DFT results

r2SCAN+rVV10 predicts that the (0 1 0) surface plane of B<sub>4</sub>AsP<sub>3</sub> (Pmn2<sub>1</sub>) has an ionization potential of 5.1 eV. r²SCAN predicts that a (110)-oriented ZnB4O7 surface (Cmcm, No. 63) has an ionization potential of 7.4 eV. r²SCAN gives the (1 0 0) surface plane of Sr<sub>5</sub>O<sub>2</sub>(AsO<sub>4</sub>)<sub>2</sub> (P2<sub>1</sub>) an ionization potential of 3.4 eV. r2SCAN+rVV10 predicts that the (10-10) surface of AcCl3 (P63/m) has an ionization potential of 8.0 eV. r²SCAN predicts that the (310) surface of CsCu2NbO4 (I4/mcm) has an ionization potential of 4.0 eV. r2SCAN+U+rVV10 gives the (001) surface of NaCo3O6 (C2/m) an ionization potential of 4.4 eV. r²SCAN gives the (0 0 1) surface plane of HfAs<sub>2</sub>O<sub>7</sub> (P2<sub>1</sub>) an ionization potential of 8.7 eV. r²SCAN predicts that the (01-12) surface plane of LaAuO<sub>2</sub> (R-3m) has an ionization potential of 4.8 eV. r²SCAN gives the (1 0 0) surface plane of MoO<sub>3</sub> (I23) an ionization potential of 7.8 eV. In the lab, MoO3 (Pnma) shows an ionisation energy of 9.5 eV. r2SCAN+rVV10 gives the (0 1 0) surface plane of Cd<sub>14</sub>SnTe<sub>16</sub> (Cm) an ionization potential of 5.3 eV. r²SCAN predicts that the (0 0 1) surface plane of NbVO<sub>5</sub> (P4/n) has an ionization potential of 9.0 eV. r2SCAN+rVV10 predicts that the (0001) surface plane of NaBeP (P6<sub>3</sub>/mmc) has an ionization potential of 1.7 eV. r2SCAN+rVV10 gives the (11-24) surface plane of LiSr<sub>2</sub>CuAs<sub>2</sub> (P-6m2) an ionization potential of 3.4 eV. r²SCAN predicts that the (1 1 0) surface plane of MgSnP<sub>2</sub> (I-42d) has an ionization potential of 5.7 eV. r2SCAN+rVV10 gives the (132) surface of Li2Ca6Mg3ZrS12 (C2/m) an ionization potential of 5.4 eV. r2SCAN+rVV10 predicts that the (1 0 0) surface plane of KInTe<sub>2</sub> (I4/mcm) has an ionization potential of 5.6 eV. r2SCAN+rVV10 gives the (0001) surface plane of WBSe<sub>3</sub> (P-3m1) an ionization potential of 5.1 eV. r²SCAN predicts that the (0 0 1) surface plane of GeAs (C2/m) has an ionization potential of 5.4 eV. r²SCAN gives the (10-14) surface plane of KGdO<sub>2</sub> (R-3m) an ionization potential of 3.9 eV. r2SCAN+rVV10 predicts that the (0001) surface plane of Bi<sub>2</sub>Se<sub>3</sub> (P-3c1) has an ionization potential of 6.0 eV. r2SCAN+rVV10 gives the (1 1 0) surface plane of PrIrTe (F-43m) (remark: 4f levels left out) an ionization potential of 3.5 eV. r2SCAN+rVV10 gives the (1 1 1) surface plane of LaAsTe (Pnma) an ionization potential of 4.2 eV. r²SCAN predicts that the (1 0 0) surface plane of P<sub>2</sub>O<sub>5</sub> (P4<sub>1</sub>2<sub>1</sub>2) has an ionization potential of 9.8 eV. r²SCAN gives the (1 1 0) surface plane of AgCuI<sub>2</sub> (I-42d) an ionization potential of 5.5 eV.